Simulation summary

- tetragonal HfNbRuZn (space group I4/mmm, No. 139), strained +3.38% in shear between [001] and [110]: r2SCAN meta-GGA frequency of the lowest Γ-point optical mode (negative values denote imaginary frequencies) 97.57 cm^-1
- orthorhombic ordered Ta0.4Nb0.6 (space group Fmmm, No. 69): r2SCAN meta-GGA frequency of the lowest Γ-point optical mode (negative values denote imaginary frequencies) 52.36 cm^-1
- orthorhombic V2NbMoSi4 (space group Pmm2, No. 25): DFT (PBEsol) frequency of the lowest Γ-point optical mode (negative values denote imaginary frequencies) 99.71 cm^-1
- trigonal Pd9InSb2 (space group P-3m1, No. 164), same cell size and shape as Ni9InSb2: DFT (PBEsol) frequency of the lowest Γ-point optical mode (negative values denote imaginary frequencies) 111.0 cm^-1
- monoclinic NiAlF6 (space group C2/m, No. 12): r²SCAN+rVV10 frequency of the lowest Γ-point optical mode (negative values denote imaginary frequencies) 137.3 cm^-1
- SBr (space group Aea2): rVV10 (remark: doubtful: it relaxed to a cell whose proportions differ from the given one's by over 8%) frequency of the lowest Γ-point optical mode (negative values denote imaginary frequencies) 29.01 cm^-1
- tetragonal TaVNi2Al2 (space group P-4m2, No. 115): r2SCAN meta-GGA frequency of the lowest Γ-point optical mode (negative values denote imaginary frequencies) 133.8 cm^-1
- tetragonal Fe3Co4Ga (space group P4/mmm, No. 123): DFT (PBEsol) frequency of the lowest Γ-point optical mode (negative values denote imaginary frequencies) 140.9 cm^-1